{"formula": "magnesium tantalum nitride MgTa2N4", "sg": "No. 63", "case": "neutral tantalum vacancy, vs. pure elements, 42 atoms/cell", "xc": "r²SCAN+D3(BJ)", "E_f [eV]": 12.30}